compound & case & method & remark & result \\
\hline
low-cristobalite SiO2 (101) facet terminated by single silanols at 4.9/nm² & surface O atom (bonded to H and Si, and to Co of the adsorbate; level with the adsorbate-free surface's top heavy atom) beside the adsorbed product of the step O-Co(C5H5)* + HCOOH → O-Co(O2CH)* + CpH (earlier: CoCp2 binds at O-H and loses Cp as CpH), at a coverage of 0.61/nm² & r2SCAN+rVV10 & the product may have lower forms & bond length O-H 0.97 Å; bond length O-Si 1.67 Å; bond length O-Co (to the adsorbate) 2.06 Å \\
non-crystalline HfO2 carrying 6.7 OH per nm² of surface & surface O atom (bonded to H and Hf, and to Zr of the adsorbate; 1.5 Å below the adsorbate-free surface's top heavy atom) beside the adsorbed product of the step O-H* + ZrCl4 → O-ZrCl3* + HCl, at a coverage of 0.84/nm² & r2SCAN+rVV10 & one small patch, and a learned potential made the glass; the product may have lower forms & bond length O-H 0.96 Å; bond length O-Hf 2.13 Å; bond length O-Zr (to the adsorbate) 2.16 Å \\
clean rutile-SnO2(110) slab & surface O atom (bonded to H and 2 Sn; level with the adsorbate-free surface's top heavy atom) beside reacted hexafluoroacetylacetone (enol) (split into C5HF6O2 (on Sn) and H (on O)), at a coverage of 0.78/nm² & r2SCAN+rVV10 & other products may be lower & bond length O-H 0.97 Å; bond length O-Sn 2.12 Å \\
H-terminated Si(110) (one H per top-layer Si atom) & O atom (in CH3O2; bonded to H and C) of reacted HCOOH (turned into CH3O2 (with H from the slab, on Si)), at a coverage of 0.80/nm² & r2SCAN+rVV10 & other products may be lower & bond length O-H 0.96 Å; bond length O-C 1.40 Å; height above the adsorbate-free surface's top heavy atom 2.8 Å \\